aqueous-phase ligand exchange between [TaO(OH)₃(H₂O)₂] and C₃H₇NO₂ yielding [TaO(C₃H₇NO₂)(OH)₃(H₂O)] + H₂O, ligand, in any protonation state: L-alaninate | ωB97M-V/SMD//B3LYP-D4 with 12 explicit outer waters (remark: not checked against measurements, and ωB97M-V/SMD's mean absolute error on binding constants is 1.8 log units) | log10 of the equilibrium constant at 25 °C 0.6 | standard Gibbs energy of reaction at 25 °C -3.6 kJ/mol
aqueous-phase ligand exchange between [GeF₃(OH)(H₂O)₂] and HF yielding [GeF₄(H₂O)₂] + H₂O | ωB97M-V/C-PCM//B3LYP-D4 with no outer waters (remark: not checked against measurements, and ωB97M-V/SMD's mean absolute error on binding constants is 8.1 log units) | log10 of the equilibrium constant at 25 °C 5.8
the aqueous equilibrium [Hf(OH)4(H2O)2] + C3H7NO2 ⇌ [Hf(C3H6NO2)(OH)3(H2O)] + 2 H2O, ligand, in any protonation state: β-alaninate | r2SCAN-D4/SMD//B3LYP-D4 with 12 explicit outer waters (remark: not checked against measurements, and ωB97M-V/SMD's mean absolute error on binding constants is 1.8 log units) | log10 of the equilibrium constant at 25 °C 0.0
reaction of [Sn(OH)₄(H₂O)₂] with HSO₄⁻ and H⁺ in water to give [Sn(SO₄)(OH)₂(H₂O)₃] and H₂O, ligand, in any protonation state: sulfate | PBE0-D3(BJ)/SMD//B3LYP-D4 with no outer waters and a literature proton hydration energy (remark: not checked against measurements, and ωB97M-V/SMD's mean absolute error on binding constants is 8.1 log units) | log10 of the equilibrium constant at 25 °C 6.2
aqueous-phase ligand exchange between [B(OH)₃] and H₂O₂ yielding [B(HO₂)(OH)₂] + H₂O, ligand, in any protonation state: peroxide | PBE0-D3(BJ)/SMD//B3LYP-D4 with no outer waters (remark: not checked against measurements, and ωB97M-V/SMD's mean absolute error on binding constants is 8.1 log units) | log10 of the equilibrium constant at 25 °C -2.5
the aqueous equilibrium [Ge(OH)4] + C3H6O3 ⇌ [Ge(C3H4O3)(OH)2(H2O)] + H2O, ligand, in any protonation state: L-lactate | PBE0-D3(BJ)/SMD//B3LYP-D4 with 12 explicit outer waters (remark: not checked against measurements, and ωB97M-V/SMD's mean absolute error on binding constants is 1.8 log units) | log10 of the equilibrium constant at 25 °C 4.9
exchange reaction C₆H₈O₇ + [WO₃(OH)]⁻ ⇌ H₂O + [WO₂(C₆H₆O₇)(OH)]⁻ in aq. solution, ligand, in any protonation state: citrate | ωB97M-V/SMD//B3LYP-D4 with 12 explicit outer waters (remark: not checked against measurements, and ωB97M-V/SMD's mean absolute error on binding constants is 1.8 log units) | log10 of the equilibrium constant at 25 °C 9.3 | standard Gibbs energy of reaction at 25 °C -52.8 kJ/mol
[SbCl(OH)₃]⁻(aq) + Cl⁻(aq) + H⁺(aq) ⇌ [SbCl₂(OH)₂]⁻(aq) + H₂O | DLPNO-CCSD(T)/CBS//B3LYP-D4 plus ωB97M-V/SMD solvation with no outer waters and a literature proton hydration energy (remark: not checked against measurements, and ωB97M-V/SMD's mean absolute error on binding constants is 8.1 log units) | log10 of the equilibrium constant at 25 °C 11.9
aqueous-phase ligand exchange between [Hf(OH)₄(H₂O)₂] and H₃PO₄ yielding [Hf(HPO₄)(OH)₂(H₂O)₃] + H₂O, ligand, in any protonation state: phosphate | DLPNO-CCSD(T)/CBS//B3LYP-D4 plus ωB97M-V/SMD solvation with no outer waters (remark: not checked against measurements, and ωB97M-V/SMD's mean absolute error on binding constants is 8.1 log units) | log10 of the equilibrium constant at 25 °C 11.4
aqueous-phase ligand exchange between [Si(H₃SiO₄)(OH)₃] and H₄SiO₄ yielding [Si(H₃SiO₄)₂(OH)₂] + H₂O, ligand, in any protonation state: silicate | ωB97M-V/SMD//B3LYP-D4 with 12 explicit outer waters plus a DLPNO-CCSD(T) correction found without them (remark: not checked against measurements, and ωB97M-V/SMD's mean absolute error on binding constants is 1.8 log units; a structure keeps a stray imaginary mode) | log10 of the equilibrium constant at 25 °C 0.9
aqueous equilibrium [WO2(O2)(OH)]⁻ + H2O2 ⇌ [WO(O2)2(OH)(H2O)]⁻, ligand, in any protonation state: peroxide | PBE0-D3(BJ)/SMD//B3LYP-D4 with 12 explicit outer waters (remark: not checked against measurements, and ωB97M-V/SMD's mean absolute error on binding constants is 1.8 log units) | log10 of the equilibrium constant at 25 °C 4.9
exchange equilibrium [MoO₄]^2- + C₆H₆O₂ <=> [MoO₃(C₆H₄O₂)]^2- + H₂O in aqueous medium, ligand, in any protonation state: catecholate | ωB97M-V/SMD//B3LYP-D4 with no outer waters (remark: not checked against measurements, and ωB97M-V/SMD's mean absolute error on binding constants is 8.1 log units) | log10 of the equilibrium constant at 25 °C 1.6 | standard Gibbs energy of reaction at 25 °C -9.3 kJ/mol